crystal, symmetry, method, remark, enthalpy of formation [eV atom⁻¹]
orthorhombic TaMoAs2 (tantalum molybdenum arsenide), "Imm2, orthorhombic", DFT-PBEsol, -, -0.42
tetragonal HfBa2S2Te2, "I4/mmm, tetragonal", PET-OMat-S (machine-learned potential), -, -1.73
Cs2LiAgThO4, Cm, DFT-PBEsol, -, -2.02
tetragonal Cu2Ag2Zn intermetallic, "I4/mmm, tetragonal", DFT-r2SCAN, -, 0.01
CaInGe, C2/m, mBEEF, doubtful: it includes the strain energy of another functional's geometry, -0.46
rhombohedral ordered K0.5Na0.5SnCl3, "R3, rhombohedral", DFT-r2SCAN, -, -1.55
orthorhombic ordered AlAs0.6Sb0.4, "Imm2, orthorhombic", SCAN, -, -0.42
BaSr5Mg2Ag4, I4/mmm, DFT-PBEsol, -, -0.16
double perovskite WMgBa2O6, -, DFT-HSE06, -, -2.83
orthorhombic Ga2InNAs2, "Imm2, orthorhombic", rMS-RPBEl, -, -0.03
tetragonal Fr2MgH4 (francium magnesium hydride), "I4/mmm, tetragonal", DFT-HSE06, doubtful: it includes the strain energy of another functional's geometry, -0.20
orthorhombic Ti5Cr intermetallic, "Cmmm, orthorhombic", AM05, doubtful: it includes the strain energy of another functional's geometry, 0.04
rhombohedral ordered GaP0.125As0.375Sb0.5, "R3m, rhombohedral", DFT-r2SCAN, -, -0.30
KNaIn2Br4, P2/m, DFT-HSE06, -, -1.27
Ca2LaBiO6, C2/m, MACE-MPA-0 (machine-learned potential), -, -2.52
tetragonal TiRhCu2 intermetallic, "P4/mmm, tetragonal", DFT-r2SCAN, -, -0.32